DFT results

crystal, space group, functional, ΔEf [eV per atom]
CaHfSiO5, C2/c, DFT (r2SCAN), -3.48
Cs3NbTeS3, Pm, r2SCAN+rVV10, -1.39